Computed values

C5H4O3 (P21/c), at 8 GPa; r2SCAN+D4; electron effective mass 2.20 m_0
tetragonal Pb4SSeTe2 (P4/mmm); r2SCAN; electron effective mass 0.17 m_0